* Cd₃AsI₃ (space group Pm, monoclinic), neutral As vacancy, 28-atom supercell: HSE06 (remark: doubtful: a hybrid seldom loses a moment, so this one has probably kept a false state from its start) calculated widest band gap in the vicinity of the Fermi level 1.424 eV, calculated energy gap between occupied and unoccupied states 0.000 eV, total spin moment m_s of the cell 0.000 Bohr magnetons, max. atomic spin moment m_s 0.000 Bohr magnetons